YMnCo$_4$ (#216) was studied in DFT (PBEsol), where its D(E) averaged from about 0.4 eV below to about 0.4 eV above E$_F$ equals 1.083 states/eV per atom, its spin polarization around the Fermi energy equals -58.41 % and its maximum site-projected spin moment equals 3.696 Bohr magnetons.
A neutral N interstitial in BaGe3 (I4/mmm) (32-atom cell) was studied in HSE06 hybrid DFT (remark: doubtful), where its D(E) averaged from about 0.4 eV below to about 0.4 eV above E$_F$ equals 0.285 states/eV per atom.
Within r2SCAN meta-GGA, the La$_2$NiZnO$_6$ (11-20) surface (#148) (5.5 Å film) is found to have a calculated band gap of 0.55 eV.
Within DFT (PBEsol), the MgPbS$_2$ (11-20) surface (#166) (7.8 Å film) is found to have an E$_{vac}$ − E$_{VBM}$ of 5.11 eV.
Na on the Sn site (Na$_{Sn}$) in delta-AuSn (1 in 16) was studied in DFT-LDA (remark: doubtful: it includes the strain energy of another functional's geometry), where its substitution energy E$_{sub}$ equals -0.02 eV.
Within SevenNet-0 (machine-learned potential), neutral interstitial O (O$_{i}$) in Hg$_2$Zn$_2$OF$_6$ (#227) (44-atom cell, from the pure elements) is found to have an E$_f$ of 0.96 eV.
Within PET-OMat-S (machine-learned potential), the (100) surface plane of bismuth oxysulfide (Bi$_2$O$_2$S) (#58) (7.6 Å film) is found to have an E$_{surf}$ of 0.40 J/m^2.
Mg2LaZn4 (I4/mmm) was studied in HISS, where its D(E) averaged from about 0.4 eV below to about 0.4 eV above E$_F$ equals 0.356 states/eV per atom.
A neutral vacancy on the Pd sublattice (V$_{Pd}$) in MgLaPd$_2$ (#166) (64-atom cell, from the pure elements) was studied in DFT (PBEsol), where its E$_f$ equals 1.41 eV.
Within MVS, the ZrPdIn$_2$ (110) surface (#123) (6.8 Å film) (remark: doubtful) is found to have a D(E) averaged from about 0.2 eV below to about 0.2 eV above E$_F$ of 0.712 states/eV per atom.
A neutral vacancy on the O sublattice (V$_{O}$) (4-fold site) in actinium oxide (Ac$_2$O$_3$) (#164) (30-atom cell) was studied in r2SCAN meta-GGA, where its average outward breathing displacement of the defect's nearest neighbours equals 0.064 Å and its maximum host-atom displacement equals 0.096 Å.
the Mg$_2$PdBi (110) surface (#123) (4.6 Å film) was studied in HSE06 hybrid DFT, where its calculated band gap equals 0.00 eV.
Within DFT-LDA, the In$_3$AlAs$_2$Sb$_2$ (11-20) surface (#156) (6.6 Å film) is found to have a calculated band gap of 0.73 eV.
The (110) surface of TaRu2In (Fm-3m) (8.9 Å film) was studied in HSE06 hybrid DFT, where its calculated band gap equals 0.00 eV.
Within r2SCAN meta-GGA, Mg2ZrPb (P4/mmm) is found to have a D(E) averaged from about 0.4 eV below to about 0.4 eV above E$_F$ of 0.448 states/eV per atom.
Within HSE06 hybrid DFT, the MgMo$_2$Si$_2$ (100) surface (#127) (9.9 Å film) is found to have a calculated band gap of 0.00 eV.
Within r2SCAN meta-GGA, potassium tetrachloroferrate(III) (KFeCl$_4$) (#14) is found to have an E$_f$ of -1.56 eV/atom.
Within r2SCAN+rVV10, TiNiSi2 (P4/nmm) is found to have an E$_f$ of -0.60 eV/atom.
MgIn$_2$P$_2$ (#194) was studied in DFT (PBEsol), where its lowest optical-branch frequency at the BZ center (negative for an imaginary mode) equals 34.42 cm⁻¹.
cubic niobium monocarbide was studied in MS-B86bl, where its D(E) averaged from about 0.4 eV below to about 0.4 eV above E$_F$ equals 0.371 states/eV per atom.
Within DFT (PBEsol), the YRh$_2$B$_2$C (100) surface (#139) (5.6 Å film) is found to have an E$_{surf}$ of 2.23 J/m^2.
Within BEEF-vdW, the CuZnBi (110) surface (#216) (4.4 Å film) (remark: doubtful: it includes the strain energy of another functional's geometry) is found to have an E$_{surf}$ of 0.28 J/m^2.
Within HSE06 hybrid DFT, neutral H in an interstitial position (H$_{i}$) in HfTiSi$_4$ (#51) (48-atom cell, from the pure elements) (remark: doubtful: it includes the strain energy of another functional's geometry) is found to have an E$_f$ of 1.20 eV.
Within PET-MAD-S 1.6 (machine-learned potential), Bi$_2$SbTe (#166) (remark: doubtful: it relaxed to a cell whose proportions differ from the given one's by over 8%) is found to have an E$_f$ of -0.07 eV/atom.
Within r2SCAN meta-GGA, the CaAg$_2$In (110) surface (#225) (4.9 Å film) is found to have an E$_{surf}$ of 0.66 J/m^2.
Within HSE06 hybrid DFT, the TiV$_2$N (100) surface (#129) (7.5 Å film) is found to have a workfunction of 3.41 eV.
Pt5PdCu4 (P4/mmm) was studied in r2SCAN meta-GGA, where its unit cell dimension a equals 2.749 Å, its lattice parameter c equals 18.24 Å, its crystal density equals 16.09 g/cm³, its mean distance to the closest neighbouring atom equals 2.647 Å and its shortest nearest-neighbor distance equals 2.635 Å.
Ge$_9$C (#44) was studied in r2SCAN meta-GGA, where its D(E) averaged from about 0.2 eV below to about 0.2 eV above E$_F$ equals 0.041 states/eV per atom.
Within HSEsol, the CdZn$_2$SeTe$_2$ (100) surface (#119) (10.7 Å film) is found to have a calculated smallest valence-to-conduction band gap at the same k-point of 2.002 eV.
Within DFT-LDA, a neutral Hf vacancy (next to 12 Al, 1 Hf and 3 Sc) in ScHf3Al8 (P3m1) (36-atom cell, from the pure elements) (remark: doubtful: it includes the strain energy of another functional's geometry) is found to have an E$_f$ of 2.40 eV.
Within PET-MAD-S 1.6 (machine-learned potential), a neutral Pd vacancy (next to 8 Pd and 4 Zn) in Pd8Zn2As (Immm) (33-atom cell, from the pure elements) is found to have an E$_f$ of 0.68 eV.
Within HSE06 hybrid DFT, Ga on the Sn site (Ga$_{Sn}$) in CdSnPSb (#1) (1 in 10) is found to have a calculated E$_{gap}$ (HOMO-LUMO) of 0.000 eV.